First-principles data

compound, symmetry, system, method, remark, result, experiment
Pb₂Cd₃SeTe₄, #107, 6 GPa, DFT (PBEsol), -, volume 26.2 Å3/atom, -
K₂HgSiSSe₃, #8, -, MACE-MPA-0 (machine-learned potential), -, volume 30.5 Å3/atom, -
Cs2PuCl6, P-3m1, -, DFT (PBEsol), -, net spin moment 0.44 μB per atom, -
Pd2InTe, P-6m2, -, rVV10, -, volume 21.7 Å3/atom, -
ScInS₂, #166, -, HSE06 hybrid DFT, doubtful: it includes the strain energy of another functional's geometry, ΔE_f -1.44 eV per atom, -
ZnHg₅S₂Te₄, #156, -, Stillinger-Weber (force field), -, polycrystalline shear modulus in the Voigt-Reuss-Hill approximation 16.51 GPa; modulus of elasticity (Hill average) 44.59 GPa; stiffness matrix element C11 72.39 GPa; stiffness matrix element C12 38.72 GPa; stiffness matrix element C13 36.55 GPa; stiffness matrix element C33 78.03 GPa, -
CsNbS2, P-6m2, -, HSE06 hybrid DFT, -, volume 22.2 Å3/atom, -
Ta5Au, C2/m, -, r2SCAN meta-GGA, -, volume 17.8 Å3/atom, -
tantalum disilicide, #62, -, r2SCAN meta-GGA, -, D_calc 8.618 g/cc; average nearest-neighbor distance 2.516 angstrom; a-axis length 6.235 angstrom; unit-cell parameter b 3.324 angstrom; lattice parameter c 8.819 angstrom; average nearest-neighbor distance at the 9-coordinate Ta site 2.685 angstrom, "TaSi2 (hexagonal, P6222): density = 9.14 g/cm³ (theoretical density)"
Co₃Ir₄, #139, -, SOGGA, doubtful: it includes the strain energy of another functional's geometry, ΔE_f 0.05 eV per atom, -
Zr₂CrN, #194, -, DFT (PBEsol), not the ground state, ΔE_f -0.66 eV per atom, -
MnGeSe₃, #63, -, HSE06 hybrid DFT, -, calculated E_gap 0.00 eV, -
Fe₉Co₂Pd, #123, -, EAM (force field), -, bulk modulus K 181 GPa, -
Ru₂Si, #189, -, DFT (PBEsol), -, volume 12.9 Å3/atom, -
HgPbS₂, #115, -, PBE0, -, volume 30.6 Å3/atom, -
Sr₂Ni₂GeSi, #99, -, HSE06 hybrid DFT, -, calculated E_gap 0.00 eV, -
Co3Pd2, P4/mmm, -, r2SCAN+rVV10, -, net spin moment 1.31 μB per atom, -
TaNbN, #8, -1.5% biaxial strain parallel to (001), r2SCAN meta-GGA, -, D(E) averaged from about 0.2 eV below to about 0.2 eV above E_F 0.349 states/eV per atom; ⟨σ_∥⟩ (tension positive) -7.231 GPa, -
EuZnIn, Imm2, +0.8% biaxial strain in the (001) plane, HSE06 hybrid DFT, -, D(E) averaged from about 0.2 eV below to about 0.2 eV above E_F 0.303 states/eV per atom; degree of spin polarisation around E_F 31.00 %; maximum spin magnetic moment on a single atom 7.042 μ_B; strain energy per atom 0.913 meV/atom; ⟨σ_∥⟩ (tension positive) 0.651 GPa, -
VCoGe, P4/nmm, -, WC, without LO-TO splitting, highest-frequency Γ mode without LO–TO splitting 361 cm^-1, -
ZrLiGe, I4/mmm, -, SCAN, -, D(E) averaged from about 0.2 eV below to about 0.2 eV above E_F 0.367 states/eV per atom, -
Hf5ZrZn2O2, Amm2, at 16 GPa, r2SCAN meta-GGA, -, volume 15.0 Å3/atom, -
HfCr₄Al₃, #123, -, rVV10, -, bulk modulus K 131 GPa, -
C₁₄H₁₈Ag₂Cl₄As₂, #12, -, rVV10, -, D(E) averaged from about 0.4 eV below to about 0.4 eV above E_F 0.083 states/eV per atom, -